DFT results

We ran ωB97M-V/SMD//B3LYP-D4 on the aqueous cleavage of the Ti-O bond of Ti(OH)3-OTi(OH)3 (a cluster model of TiO2) by water (3 further explicit waters, in pure water, hydrolysis) (remark: this method missed its lab check; the change with temperature is unreliable; the metal has fewer neighbors than in many solids, so may react far more easily than its film; the metal may hold too few waters; ωB97M-V's barriers on metals are below measured ones; forms with a further bridge, which can be much lower, were left out) and found that its overall free-energy barrier ΔG‡ (80 °C, largest climb from the reactants or any earlier minimum) is 56.9 kJ mol⁻¹, its log10 of the per-bond transition state theory rate in s⁻¹ at 80 °C in pure H2O is 4.4, its overall free-energy barrier ΔG‡ (160 °C, largest climb from the reactants or any earlier minimum) is 72.4 kJ mol⁻¹ and its log10 of the per-bond transition state theory rate in s⁻¹ at 160 °C in pure H2O is 4.2.